DFT results

HSE06 predicts that Ge_Ga in trigonal In₂GaAs₂Sb (space group P3̄m1) (1 out of 4) has an energy of substitution of 0.45 eV.

HSE06 gives Zr_Nb in tetragonal Ti₄NbAl₁₁ (space group P4mm) (1 out of 4) (remark: doubtful: it includes the strain energy of another functional's geometry) an energy of substitution of 0.17 eV.

r²SCAN+rVV10 predicts that Cu substituting for Co in CoSn2 (space group I4/mcm) (1 in 8) has an energy of substitution of 0.22 eV.

HSE06 gives Sb_Cd (site 1 of 4) in trigonal Cd₄Zn₂S₅Se (space group P3m1) (1 out of 12) (remark: doubtful: it includes the strain energy of another functional's geometry) an energy of substitution of 3.13 eV.

r²SCAN+rVV10 gives a vanadium atom occupying a Ta lattice site in orthorhombic tantalum(V) oxide (space group Cmmm) (1 out of 8) an energy of substitution of 2.54 eV.

HSE06 gives Lu_Sn in L12 Pt₃Sn (space group Pm3̄m) (1 out of 8) an energy of substitution of -2.56 eV.

GGA-PBEsol gives Se substituting for O (next to 4 Mg and 2 Zn) in MgZnO2 (space group P2/m) (1 in 16) an energy of substitution of 5.85 eV.

HSE06 predicts that a vanadium atom occupying an Y lattice site in AlB2-type yttrium diboride (1 out of 8) has an energy of substitution of 0.51 eV.

PET-OMAD-S (machine-learned potential) gives Cd_Ti (site 1 of 2) in γ-trititanium pentoxide (1 out of 12) an energy of substitution of 4.03 eV.

r²SCAN+D3(BJ) predicts that Cd_Ti in 1T-titanium diselenide (1 out of 9) has an energy of substitution of 4.03 eV.

PBEsol+D3(BJ) gives Bi_Sn (site 2 of 2) in orthorhombic SnGeO₄ (space group Pmmm) (1 out of 6) (remark: doubtful: it includes the strain energy of another functional's geometry) an energy of substitution of 3.55 eV.

rVV10 gives Sb_Se in triclinic NbMoS₃Se (space group P1) (1 out of 6) an energy of substitution of 1.49 eV.

r²SCAN predicts that B_C in monoclinic Ti₃TaC (space group C2/m) (1 out of 6) has an energy of substitution of 1.37 eV.

HSE06 gives Nb_Sc (site 2 of 2) in tetragonal Sc₃ZrGa₁₂ (space group P4/mmm) (1 out of 6) an energy of substitution of 1.41 eV.

HSE06 predicts that Zr_V in A15 V₃Ir (1 out of 24) (remark: doubtful: it includes the strain energy of another functional's geometry) has an energy of substitution of 1.06 eV.

r²SCAN gives Zn_Al in cubic Sc₃AlO (space group Pm3̄m) (1 out of 8) an energy of substitution of 0.15 eV.

HSE06 gives P_O (next to 2 Cu) in orthorhombic distrontium cuprate (space group Immm) (1 out of 15) (remark: doubtful: the cells may be in different spin or electronic states, so their differences needn't come from the stated change) an energy of substitution of 4.96 eV.

WC gives Co_Rh (12-fold site) in monoclinic LaSc₂Rh₉ (space group C2/m) (1 out of 27) (remark: doubtful: it includes the strain energy of another functional's geometry) an energy of substitution of 0.42 eV.

GGA-PBEsol predicts that Nb_Si in monoclinic lanthanum oxyorthosilicate (space group P2₁/c) (1 out of 4) has an energy of substitution of 2.67 eV.

SevenNet-l3i5 (machine-learned potential) predicts that Sc_Zr in tetragonal Hf₃ZrO₈ (space group I4̄2m) (1 out of 5) has an energy of substitution of 1.58 eV.

LDA predicts that In_Zn in orthorhombic MgZnSn (space group Cmc2₁) (1 out of 8) (remark: doubtful: it includes the strain energy of another functional's geometry) has an energy of substitution of 0.33 eV.

HSE06 predicts that Mo_Ti (site 1 of 2) in D024 TiPt₃ (space group P6₃/mmc) (1 out of 8) has an energy of substitution of 3.24 eV.

HSE06 predicts that Pb_Ag in tetragonal AgHg₂AlTe₄ (space group I4̄2m) (1 out of 4) (remark: doubtful: it includes the strain energy of another functional's geometry) has an energy of substitution of 1.30 eV.

MACE-MPA-0+D3(BJ) (machine-learned potential) predicts that As_S in triclinic Zr₅S₂Se₈ (space group P1̄) (1 out of 4) has an energy of substitution of 2.29 eV.

HSE06 predicts that H_O (next to 1 Hf and 2 Zr) in monoclinic HfZr₂TiO₈ (space group C2/m) (1 out of 24) (remark: doubtful: it includes the strain energy of another functional's geometry) has an energy of substitution of 5.02 eV.

r²SCAN+SOC predicts that Pb_Mg (site 1 of 5) in hexagonal Mg₁₅Y (space group P6̄m2) (1 out of 45) (remark: doubtful: it includes the strain energy of another functional's geometry) has an energy of substitution of -0.20 eV.

AM05 predicts that Al_B in tetragonal LaCoBN (space group P4/nmm) (1 out of 8) (remark: doubtful: it includes the strain energy of another functional's geometry) has an energy of substitution of 1.35 eV.

SevenNet-0 (machine-learned potential) gives Co substituting for Al (site 1 of 2) in D022 TiAl3 (space group I4/mmm) (1 in 27) an energy of substitution of 0.24 eV.

vdW-DF2 predicts that Pd_Cu in tetragonal NbRh₂Cu (space group P4/mmm) (1 out of 8) (remark: doubtful: it includes the strain energy of another functional's geometry) has an energy of substitution of -0.26 eV.

r²SCAN gives S substituting for O (next to 1 Mn) in Sr4RuMnO8 (space group Cmmm) (1 in 16) (remark: not the ground state; doubtful) an energy of substitution of 2.37 eV.

r²SCAN+D3(BJ) predicts that Pb_Sn in monoclinic SnSe₅ (space group C2/m) (1 out of 6) has an energy of substitution of 1.00 eV.

rev-vdW-DF2 gives Ge substituting for Sn in CaPd2Sn (space group P63/mmc) (1 in 8) (remark: doubtful: it includes the strain energy of another functional's geometry) an energy of substitution of 0.08 eV.